First-principles data

| formula | space group | theory | cell volume per atom [Å3/atom] |
|---|---|---|---|
| cubic perovskite CsCdF3 | Pm-3m | PBE+D4 | 19 |